First-principles data

Langmuir–Hinshelwood step N2H4* + I* → NH2NH* + HI* on the (110) surface of Mo precovered with 5.3 I per nm², slab area 1.12 × 10⁻¹⁴ cm² per cell
functional: optB88-vdW//rev-vdW-DF2
remark: the same calculation in rev-vdW-DF2 missed its lab check on clean surfaces' barriers; the barrier may be too high, as the path starts above the reactants' lowest state
reverse activation barrier from the separately adsorbed products: 0.88 eV
energy of the transition state less that on the clean surface, both relative to the gas: 0.97 eV

Langmuir–Hinshelwood step CH3OH* + F* → CH3O* + HF* on the (211) surface of Ir precovered with 12.8 F per nm², slab area 1.09 × 10⁻¹⁴ cm² per cell
functional: r²SCAN+rVV10//rev-vdW-DF2
remark: the same calculation in rev-vdW-DF2 missed its lab check on clean surfaces' barriers; the layer rearranges into a higher form than its reference, and a lower one may exist; an adsorbed state may be short-lived
reverse activation barrier from the separately adsorbed products: 0.39 eV

Si2H6* → 2 SiH3* on mixed Ni/Si-terminated NiSi(111) with 8.6 CO/nm² preadsorbed, slab area 1.16 × 10⁻¹⁴ cm² per cell
functional: optB88-vdW//rev-vdW-DF2
remark: the same calculation in rev-vdW-DF2 missed its lab check on clean surfaces' barriers; the surface itself rearranges; the layer rearranges into a higher form than its reference, and a lower one may exist; the saddle has no imaginary mode on a rigid slab; DFT didn't follow the whole path
reverse activation barrier from the separately adsorbed products: 2.68 eV

the reaction SiH2Cl2* → SiHCl2* + H* on Co/Si-terminated CoSi(100) precovered with 1.9 (EtCp) per nm², 1.56 nm² cell
functional: RPBE//rev-vdW-DF2
reverse activation barrier from the separately adsorbed products: 0.34 eV
energy of the transition state relative to the gas-phase reactant: -0.23 eV